Simulation summary

Task: estimate the PET-OMAD-S (machine-learned potential) result for HfNiGe (F-43m).
Answer: bulk modulus 146 GPa